DFT-HSE06 predicts that a C_{B}-N_{B} pair in h-BN (space group P6₃/mmc) (at the measured lattice, charge 0, spin 1/2, about C1 symmetry, nucleus: B with 3 N at 1.43 to 1.44 Å, 2.42 Å from the atom with the most spin, the higher in isotropic coupling's size of 2 such) has a quadrupole coupling eQVzz/h of ¹¹B of 3.62 MHz, a field-gradient asymmetry η of 0.05, a net spin on the atom (in its Voronoi cell) of 0.017 electrons, a net s spin on the atom (in its PAW sphere) of 0.004 electrons and a net p spin on the atom (in its PAW sphere) of 0.011 electrons.